| Crystal | Space group | Method | Result |
|---|---|---|---|
| CdK2CsCl5 | Immm | r2SCAN+rVV10 | number of 3p electrons per chlorine atom in filled states 5.8; VBM-referenced center of mass of the occupied Cl 3p partial DOS -1.06 eV |
| Hg2TlRbCl6 | C2/c | r2SCAN+rVV10 | number of 4p electrons per rubidium atom in filled states 6.0; VBM-referenced center of mass of the occupied Rb 4p partial DOS -9.10 eV; number of 6s electrons per thallium atom in filled states 1.9; VBM-referenced center of mass of the occupied Tl 6s partial DOS -3.16 eV; number of 6p electrons per thallium atom in filled states 0.9; number of 5d electrons per mercury atom in filled states 9.9 |
| ZnVY2N | P4/mmm | DFT (r2SCAN) | number of 4d electrons per yttrium atom in filled states 2.2; EF-referenced center of mass of the occupied Y 4d partial DOS -2.10 eV; number of 3d electrons per vanadium atom in filled states 3.7; EF-referenced center of mass of the occupied V 3d partial DOS -1.97 eV; number of 3d electrons per zinc atom in filled states 9.9; EF-referenced center of mass of the occupied Zn 3d partial DOS -7.11 eV |
| Ag4Mg4La5 | I4/m | DFT (r2SCAN) | number of 5d electrons per lanthanum atom in filled states 2.4; EF-referenced center of mass of the occupied La 5d partial DOS -1.27 eV; number of 4f electrons per lanthanum atom in filled states 0.1; EF-referenced center of mass of the occupied La 4f partial DOS -1.18 eV; number of 4d electrons per silver atom in filled states 9.8; EF-referenced center of mass of the occupied Ag 4d partial DOS -5.18 eV |
| InLi2I3 | C2/m | r2SCAN+rVV10 | number of 5s electrons per indium atom in filled states 1.9; VBM-referenced center of mass of the occupied In 5s partial DOS -2.60 eV; number of 5p electrons per indium atom in filled states 1.0; number of 5p electrons per iodine atom in filled states 5.5; VBM-referenced center of mass of the occupied I 5p partial DOS -1.86 eV |
| orthorhombic AlYbO3 | - | DFT (r2SCAN) | number of 5d electrons per ytterbium atom in filled states 1.1; VBM-referenced center of mass of the occupied Yb 5d partial DOS -3.21 eV; number of 4f electrons per ytterbium atom in filled states 13; VBM-referenced center of mass of the occupied Yb 4f partial DOS -1.36 eV; number of 3p electrons per aluminum atom in filled states 0.7; VBM-referenced center of mass of the occupied Al 3p partial DOS -4.13 eV |
| C6H4CoN4O2 | P212121 | r2SCAN+rVV10 | number of 3d electrons per cobalt atom in filled states 7.3; VBM-referenced center of mass of the occupied Co 3d partial DOS -1.93 eV; number of 2p electrons per carbon atom in filled states 2.5; VBM-referenced center of mass of the occupied C 2p partial DOS -5.90 eV; number of 2p electrons per oxygen atom in filled states 4.7; VBM-referenced center of mass of the occupied O 2p partial DOS -4.30 eV |
| C12H13CsO9 | P-1 | r2SCAN+rVV10 | number of 5p electrons per cesium atom in filled states 6.0; VBM-referenced center of mass of the occupied Cs 5p partial DOS -6.34 eV; number of 1s electrons per hydrogen atom in filled states 0.6; VBM-referenced center of mass of the occupied H 1s partial DOS -5.88 eV; number of 2p electrons per carbon atom in filled states 2.5; VBM-referenced center of mass of the occupied C 2p partial DOS -4.94 eV |
| Ac2Ca3Sb3O14 | C2/m | DFT (r2SCAN) | number of 6d electrons per actinium atom in filled states 1.1; EF-referenced center of mass of the occupied Ac 6d partial DOS -2.15 eV; number of 5f electrons per actinium atom in filled states 0.5; EF-referenced center of mass of the occupied Ac 5f partial DOS -1.62 eV; number of 5s electrons per antimony atom in filled states 0.7; EF-referenced center of mass of the occupied Sb 5s partial DOS -7.61 eV |
| ScY3Sb2 | Ibam | r2SCAN+rVV10 | number of 5p electrons per antimony atom in filled states 3.8; EF-referenced center of mass of the occupied Sb 5p partial DOS -3.21 eV |
| NiCuPbF6 | C2/c | r2SCAN+U | number of 6s electrons per lead atom in filled states 1.9; VBM-referenced center of mass of the occupied Pb 6s partial DOS -4.65 eV; number of 6p electrons per lead atom in filled states 0.6; VBM-referenced center of mass of the occupied Pb 6p partial DOS -3.85 eV; number of 3d electrons per copper atom in filled states 9.1; VBM-referenced center of mass of the occupied Cu 3d partial DOS -3.24 eV |
| Zr3Rh4As4 | Pm | DFT (r2SCAN) | number of 4p electrons per arsenic atom in filled states 3.6; EF-referenced center of mass of the occupied As 4p partial DOS -4.32 eV |
| AcMn2NaF8 | I-4 | r2SCAN+U | number of 3d electrons per manganese atom in filled states 5.1; VBM-referenced center of mass of the occupied Mn 3d partial DOS -1.24 eV; number of 6d electrons per actinium atom in filled states 0.9; VBM-referenced center of mass of the occupied Ac 6d partial DOS -4.05 eV; number of 5f electrons per actinium atom in filled states 0.4; VBM-referenced center of mass of the occupied Ac 5f partial DOS -3.52 eV |
| OsLa2O5 | I4/m | DFT (r2SCAN) | number of 2p electrons per oxygen atom in filled states 4.8; VBM-referenced center of mass of the occupied O 2p partial DOS -3.31 eV |
| RbAsH2 | Pmmn | DFT (r2SCAN) | number of 1s electrons per hydrogen atom in filled states 1.0; VBM-referenced center of mass of the occupied H 1s partial DOS -6.20 eV |
| Au2PtPd2Mn2 | C2/m | DFT (r2SCAN) | number of 5d electrons per gold atom in filled states 9.7; EF-referenced center of mass of the occupied Au 5d partial DOS -4.67 eV |